Calculated properties

| compound | symmetry | theory | result |
|---|---|---|---|
| AgF$_6$Nb | C2/m, monoclinic | r2SCAN | calculated minimum vertical gap between the valence and conduction bands 3.06 eV |
| As$_4$BeGe$_2$Zn | I-4, tetragonal | HSE06 | calculated minimum vertical gap between the valence and conduction bands 1.60 eV; calculated band gap with SOC 1.19 eV; calculated spin-orbit-corrected direct band-gap energy 1.48 eV |
| As$_2$K$_2$Sn | Ibam, orthorhombic | r²SCAN+rVV10 | calculated minimum vertical gap between the valence and conduction bands 1.35 eV; calculated band gap with SOC 1.31 eV |
| LiCa2HgF8 | P-1 | HSE06 | calculated minimum vertical gap between the valence and conduction bands 1.93 eV; calculated band gap with SOC 1.83 eV |